DFT results

We ran PET-OMat-S (machine-learned potential) on Ag2CuAl (P2/m, monoclinic) and found that its bulk modulus is 104 GPa.

We ran LDA on SnFBr (C2/m, monoclinic) (under 8 GPa) and found that its volume is 17.9 Å³ per atom.

We ran MACE-MPA-0 (machine-learned potential) on Ti2HfSb (P4/mmm, tetragonal) and found that its shear modulus (Hill average) is 55.23 GPa, its Young's modulus (Hill average) is 143.9 GPa, its elastic constant C11 is 156.6 GPa, its elastic constant C12 is 105.4 GPa, its elastic constant C13 is 90.00 GPa and its elastic constant C33 is 215.0 GPa.

We ran PET-OMat-S (machine-learned potential) on corundum V2O3 (R-3c) (remark: doubtful: it relaxed to a cell whose proportions differ from the given one's by over 8%; without LO-TO splitting) and found that its top optical phonon is 659 cm⁻¹.